Calculated properties

clean Ge(001)-(2×1) surface, reaction GeH4(g) → GeH3* + H* (dissociative adsorption; GeH3 goes to the B atom and H to the Ge atom) at the two atoms of one dimer (bare Ge and bare B), 2.56 nm² cell by transition-state theory on RPBE//r²SCAN+rVV10 (remark: r2SCAN+rVV10 missed its lab check on barriers; a barrierless path may exist; one fragment hasn't reached its own site; the saddle may be that of another motion) -> log₁₀ of the rate of crossing the barrier from the gas, per free site, in s⁻¹, at p = 1 Torr and T = 300 °C 1.1, log₁₀ of the rate of crossing the barrier from the gas, per free site, in s⁻¹, at p = 1 Torr and T = 400 °C 1.5, log₁₀ of the rate of crossing the barrier from the gas, per free site, in s⁻¹, at p = 1 Torr and T = 500 °C 1.9
(0001) surface of β-Si$_3$N$_4$ covered with NH$_2$ (6.0 nm⁻²) and NH (6.0 nm⁻²), reaction B-N-H* + AlMe3 → B-N-AlMe2* + CH4 (next cycle's ligand exchange; following N-H* + BCl3 → N-BCl2* + HCl and then N-BCl2* + NH3 → N-BCl(NH2)* + HCl and then N-BCl(NH2)* + NH3 → N-B(NH2)2* + HCl; the grafted B is bonded to one NH of the surface), 1.50 nm² cell by transition-state theory on rev-vdW-DF2//r²SCAN+rVV10 (remark: r2SCAN+rVV10 missed its lab check on barriers) -> base-10 logarithm of the forward reaction rate (s⁻¹ per vacant site) for the gaseous reactant at 1 Torr and 200 °C 0.8, base-10 logarithm of the forward reaction rate (s⁻¹ per vacant site) for the gaseous reactant at 1 Torr and 300 °C 0.5, base-10 logarithm of the forward reaction rate (s⁻¹ per vacant site) for the gaseous reactant at 1 Torr and 400 °C 0.3, log_10 k(100 °C) for barrier crossing by the adsorbed reactant (k in s⁻¹) -1.5, log_10 k(200 °C) for barrier crossing by the adsorbed reactant (k in s⁻¹) 1.6, log_10 k(300 °C) for barrier crossing by the adsorbed reactant (k in s⁻¹) 3.6
SiO$_2$(101) (α-cristobalite) with 4.9 F nm⁻², ligand transfer F* + SiHCl(CH3)2 → H* + SiFCl(CH3)2, which hands H to a top Si atom (originally bonded to 3 O and 1 F), 1.63 nm² cell by transition-state theory on ωB97M-V//r²SCAN+rVV10 with a CCSD(T) cluster correction (remark: r2SCAN+rVV10 missed its lab check on barriers) -> log10 of the rate per vacant site in s⁻¹ for barrier crossing from the gas phase, 1 Torr and 150 °C -19.5, log10 of the rate per vacant site in s⁻¹ for barrier crossing from the gas phase, 1 Torr and 250 °C -15.7, log10 of the rate per vacant site in s⁻¹ for barrier crossing from the gas phase, 1 Torr and 350 °C -13.1, base-10 logarithm of the forward rate constant in s⁻¹ at 150 °C, with the adsorbed state as the initial state -12.3, base-10 logarithm of the forward rate constant in s⁻¹ at 250 °C, with the adsorbed state as the initial state -7.8, base-10 logarithm of the forward rate constant in s⁻¹ at 350 °C, with the adsorbed state as the initial state -4.7
bare (110) surface of GaAs, etch step PF3(g) → F (on 1 Ga) + PF2 (on 1 As) (PF3 breaking its P-F bond), 1.35 nm² cell by transition-state theory on RPBE//r²SCAN+rVV10 (remark: not checked against measurements) -> base-10 logarithm of the reaction rate in s⁻¹ per unoccupied site, starting from the gaseous reactant at 1 Torr and 25 °C -15.1, base-10 logarithm of the reaction rate in s⁻¹ per unoccupied site, starting from the gaseous reactant at 1 Torr and 250 °C -8.0, base-10 logarithm of the reaction rate in s⁻¹ per unoccupied site, starting from the gaseous reactant at 1 Torr and 600 °C -4.0
bare hexagonal La$_2$O$_3$(0001), etch step CHF3(g) → CHF2 (on 1 La and 1 O) + F (on 3 La), with the surface's La-O formed (CHF3 breaking its C-F bond), 1.20 nm² cell by transition-state theory on rev-vdW-DF2//r²SCAN+rVV10 (remark: not checked against measurements; a lower path may exist) -> base-10 logarithm of the reaction rate in s⁻¹ per unoccupied site, starting from the gaseous reactant at 1 Torr and 25 °C -27.5, base-10 logarithm of the reaction rate in s⁻¹ per unoccupied site, starting from the gaseous reactant at 1 Torr and 250 °C -15.0, base-10 logarithm of the reaction rate in s⁻¹ per unoccupied site, starting from the gaseous reactant at 1 Torr and 600 °C -8.0, log10 of the forward rate constant (s⁻¹) at 25 °C, starting from the adsorbed reactant -20.2, log10 of the forward rate constant (s⁻¹) at 250 °C, starting from the adsorbed reactant -6.0, log10 of the forward rate constant (s⁻¹) at 600 °C, starting from the adsorbed reactant 1.6
clean Ge(001)-2×1, reaction Si3H8(g) → Si3H7* + H* (dissociative adsorption) at neighbouring atoms of two dimers in one row (bare Ge and bare Ge), 2.56 nm² cell by transition-state theory on RPBE//r²SCAN+rVV10 (remark: r2SCAN+rVV10 missed its lab check on barriers) -> log₁₀ of the rate of crossing the barrier from the gas, per free site, in s⁻¹, at p = 1 Torr and T = 300 °C -7.3, log₁₀ of the rate of crossing the barrier from the gas, per free site, in s⁻¹, at p = 1 Torr and T = 400 °C -6.3, log₁₀ of the rate of crossing the barrier from the gas, per free site, in s⁻¹, at p = 1 Torr and T = 500 °C -5.5
hydroxylated α-Al2O3(0001), with 15.3 bridging OH per nm², reaction O-AlMeCl* + O3 → O-AlCl(CH2-OOOH)* (oxidant's insertion; following O-H* + AlMe2Cl → O-AlMeCl* + CH4; the grafted Al is bonded to one O and two OH of the surface), 1.37 nm² cell by transition-state theory on HSE06-D3(BJ)//r²SCAN+rVV10 (remark: not checked against measurements; a barrierless path may exist; one determinant describes ozone poorly) -> log₁₀ of the rate of crossing the barrier from the gas, per free site, in s⁻¹, at p = 1 Torr and T = 100 °C 1.6, log₁₀ of the rate of crossing the barrier from the gas, per free site, in s⁻¹, at p = 1 Torr and T = 200 °C 1.6, log₁₀ of the rate of crossing the barrier from the gas, per free site, in s⁻¹, at p = 1 Torr and T = 300 °C 1.7, log₁₀ of the rate of crossing the barrier from the gas, per free site, in s⁻¹, at p = 1 Torr and T = 400 °C 1.8
H-covered 4H-SiC(0001) with one adatom bound to each topmost Si, etch step (*C)3Si• + COF2(g) → (*C)3SiF + COF(g) (the dangling bond taking F from COF2), 0.98 nm² cell by transition-state theory on rev-vdW-DF2//r²SCAN+rVV10 (remark: r2SCAN+rVV10 missed its lab check on barriers; on the hexagonally stacked one of this polytype's two terraces; semilocal DFT tends to lower or remove radicals' barriers) -> base-10 logarithm of the reaction rate in s⁻¹ per unoccupied site, starting from the gaseous reactant at 1 Torr and 25 °C -6.6, base-10 logarithm of the reaction rate in s⁻¹ per unoccupied site, starting from the gaseous reactant at 1 Torr and 250 °C -2.5, base-10 logarithm of the reaction rate in s⁻¹ per unoccupied site, starting from the gaseous reactant at 1 Torr and 600 °C 0.0, log10 of the forward rate constant (s⁻¹) at 25 °C, starting from the adsorbed reactant 1.8, log10 of the forward rate constant (s⁻¹) at 250 °C, starting from the adsorbed reactant 6.5
Si(100)-(2×1), with one H on each dimer atom, reaction Si-H* + AlMeCl2 → Si-AlCl2* + CH4 (ligand exchange on a hydrogen-ended surface), 1.18 nm² cell by transition-state theory on HSE06-D3(BJ)//r²SCAN+rVV10 (remark: not checked against measurements) -> base-10 logarithm of the forward reaction rate (s⁻¹ per vacant site) for the gaseous reactant at 1 Torr and 100 °C -6.8, base-10 logarithm of the forward reaction rate (s⁻¹ per vacant site) for the gaseous reactant at 1 Torr and 200 °C -5.1, base-10 logarithm of the forward reaction rate (s⁻¹ per vacant site) for the gaseous reactant at 1 Torr and 300 °C -4.0, base-10 logarithm of the forward reaction rate (s⁻¹ per vacant site) for the gaseous reactant at 1 Torr and 400 °C -3.2, log_10 k(100 °C) for barrier crossing by the adsorbed reactant (k in s⁻¹) -5.4, log_10 k(200 °C) for barrier crossing by the adsorbed reactant (k in s⁻¹) -1.6
H-terminated Si$_{0.5}$Ge$_{0.5}$(100)-(2×1) with one H per dimer atom, etch step (*Ge)(*Si)(*SiH)Ge(OH) + H2O(g) → (*Ge)(*Si)Ge(OH)2 + *SiH2 (H2O breaking the Ge-Si dimer bond), at the Ge that starts bonded to O at 1.81, Si at 2.40, Si at 2.48 and Ge at 2.45 Å, whose 2.48 Å bond breaks, 1.22 nm² cell by transition-state theory on RPBE//r²SCAN+rVV10 (remark: r2SCAN+rVV10 missed its lab check on barriers; one random arrangement of the alloy) -> base-10 logarithm of the reaction rate in s⁻¹ per unoccupied site, starting from the gaseous reactant at 1 Torr and 25 °C -21.4, base-10 logarithm of the reaction rate in s⁻¹ per unoccupied site, starting from the gaseous reactant at 1 Torr and 250 °C -11.2, base-10 logarithm of the reaction rate in s⁻¹ per unoccupied site, starting from the gaseous reactant at 1 Torr and 600 °C -5.7
adsorbate-free TiN(111) ending in a top layer of Ti, etch step CF4(g) → CF3 (on 3 Ti) + F (on 3 Ti) (CF4 breaking its C-F bond), 0.93 nm² cell by transition-state theory on RPBE//r²SCAN+rVV10 (remark: not checked against measurements; r2SCAN+rVV10's magnetism here may be an artefact) -> log10 of the rate per vacant site in s⁻¹ for barrier crossing from the gas phase, 1 Torr and 25 °C -14.2, log10 of the rate per vacant site in s⁻¹ for barrier crossing from the gas phase, 1 Torr and 250 °C -6.7, log10 of the rate per vacant site in s⁻¹ for barrier crossing from the gas phase, 1 Torr and 600 °C -2.4
OH-terminated amorphous HfO$_2$ (6.7 OH nm⁻²), reaction O-AlMeCl* + H2O → O-AlCl(OH)* + CH4 (co-reactant's ligand exchange; following O-H* + AlMe2Cl → O-AlMeCl* + CH4; the grafted Al is bonded to one O and one OH of the surface), 1.19 nm² cell by transition-state theory on HSE06-D3(BJ)//r²SCAN+rVV10 (remark: r2SCAN+rVV10 missed its lab check on barriers; one patch of a glass that a learned potential made; the barrier may be largely the molecule's release from another site) -> base-10 logarithm of the forward reaction rate (s⁻¹ per vacant site) for the gaseous reactant at 1 Torr and 100 °C -2.7, base-10 logarithm of the forward reaction rate (s⁻¹ per vacant site) for the gaseous reactant at 1 Torr and 200 °C -1.8, base-10 logarithm of the forward reaction rate (s⁻¹ per vacant site) for the gaseous reactant at 1 Torr and 300 °C -1.3, base-10 logarithm of the forward reaction rate (s⁻¹ per vacant site) for the gaseous reactant at 1 Torr and 400 °C -0.8, log_10 k(100 °C) for barrier crossing by the adsorbed reactant (k in s⁻¹) -1.2, log_10 k(200 °C) for barrier crossing by the adsorbed reactant (k in s⁻¹) 1.5
bare anatase TiO$_2$(101), reaction SiH2Cl2 → SiH2Cl* + Cl* (dissociative adsorption), 1.16 nm² cell by transition-state theory on r²SCAN+rVV10 (remark: this method missed its lab check on barriers; other bonds change too) -> base-10 logarithm of the forward reaction rate (s⁻¹ per vacant site) for the gaseous reactant at 1 Torr and 300 °C 4.3, base-10 logarithm of the forward reaction rate (s⁻¹ per vacant site) for the gaseous reactant at 1 Torr and 400 °C 3.8, log_10 k(100 °C) for barrier crossing by the adsorbed reactant (k in s⁻¹) 8.1, log_10 k(200 °C) for barrier crossing by the adsorbed reactant (k in s⁻¹) 9.0, log_10 k(300 °C) for barrier crossing by the adsorbed reactant (k in s⁻¹) 9.6, log_10 k(400 °C) for barrier crossing by the adsorbed reactant (k in s⁻¹) 10.0
F-saturated diamond(111) surface with each top C bearing one F, etch step (*C)3CF + F(g) → (*C)2CF2 + *C• (F• breaking the C-C back bond), 0.88 nm² cell by transition-state theory on RPBE//r²SCAN+rVV10 (remark: r2SCAN+rVV10 missed its lab check on barriers; semilocal DFT tends to lower or remove radicals' barriers) -> log10 of the rate per vacant site in s⁻¹ for barrier crossing from the gas phase, 1 Torr and 25 °C -96.3, log10 of the rate per vacant site in s⁻¹ for barrier crossing from the gas phase, 1 Torr and 250 °C -53.3, log10 of the rate per vacant site in s⁻¹ for barrier crossing from the gas phase, 1 Torr and 600 °C -30.3
InSb(110) clean surface, reaction Si2H6(g) → SiH3* + SiH3* (dissociative adsorption; SiH3 goes to the In atom and SiH3 to the Sb atom) at two bonded surface atoms (bare In and bare Sb), 1.80 nm² cell by transition-state theory on r²SCAN+rVV10 (remark: this method missed its lab check on barriers) -> log₁₀ of the rate of crossing the barrier from the gas, per free site, in s⁻¹, at p = 1 Torr and T = 300 °C -7.8, log₁₀ of the rate of crossing the barrier from the gas, per free site, in s⁻¹, at p = 1 Torr and T = 400 °C -6.3, log₁₀ of the rate of crossing the barrier from the gas, per free site, in s⁻¹, at p = 1 Torr and T = 500 °C -5.1, base-10 logarithm of the rate constant (s⁻¹) at 300 °C, with the adsorbed state as the initial state -1.6, base-10 logarithm of the rate constant (s⁻¹) at 400 °C, with the adsorbed state as the initial state 0.5, base-10 logarithm of the rate constant (s⁻¹) at 500 °C, with the adsorbed state as the initial state 2.1
α-AlF$_3$ (01$\bar{1}$2) surface with one additional AlF$_3$ unit on it, ligand transfer F* + SOCl2 → Cl* + SOFCl, which hands Cl to the added Al atom (originally bonded to 5 F), 1.92 nm² cell by transition-state theory on HSE06-D3(BJ)//r²SCAN+rVV10 (remark: r2SCAN+rVV10 missed its lab check on barriers; a lower path may exist; the barrier may be largely the molecule's release from another site) -> log10 of the rate per vacant site in s⁻¹ for barrier crossing from the gas phase, 1 Torr and 350 °C -10.2, base-10 logarithm of the forward rate constant in s⁻¹ at 150 °C, with the adsorbed state as the initial state -19.4, base-10 logarithm of the forward rate constant in s⁻¹ at 250 °C, with the adsorbed state as the initial state -13.1, base-10 logarithm of the forward rate constant in s⁻¹ at 350 °C, with the adsorbed state as the initial state -8.8